We ran HSE06 hybrid DFT on a (100) slab of C9H6CoN6O2 (C2/m) (N-terminated, with N beneath, from the bulk band edges) and found that its ionisation energy is 6.26 eV.